Calculated properties

Formula & Space group & System & Functional & Remark & Heat of formation [eV/atom] & experiment \\
\hline
AlGaO$_{2}$ & #166 & - & rSCAN & doubtful: it includes the strain energy of another functional's geometry & -2.5 & - \\
VRu3 & Pm-3m & - & HSE & - & -0.1 & - \\
SnS2 & I-42d & - & r²SCAN & - & -0.4 & SnS2 (hexagonal, P-3m1): formation enthalpy = -153.6 kJ/mol, or -0.5307 eV/atom (298.15 K) \\
BCuHg$_{2}$S$_{4}$ & #82 & - & mBEEF & - & -0.2 & - \\
Mo4IrRhCo2 & P4/nmm & 2 + 2 superlattice & DFT-LDA & doubtful: it includes the strain energy of another functional's geometry & -0.1 & - \\
CSY$_{2}$ & #160 & - & PET-OMat-S+D3(BJ) (machine-learned potential) & - & -1.4 & - \\
Co$_{2}$GeHfSi & #107 & (3+3) SL & r²SCAN & - & -0.5 & - \\
NiPtGe4 & P2/m & 1 + 1 superlattice & HSE & - & -0.3 & - \\
GaLaNPd & #129 & - & BEEF-vdW & - & -0.9 & - \\
TaWRh4Ni2 & Amm2 & 1 + 1 superlattice & HSE & - & -0.4 & - \\
AlB2-type B$_{2}$W & - & - & PET-MAD-S 1.6 (machine-learned potential) & - & -0.1 & - \\
CoMnNi$_{2}$ & #123 & - & WC & doubtful: it includes the strain energy of another functional's geometry & 0.0 & - \\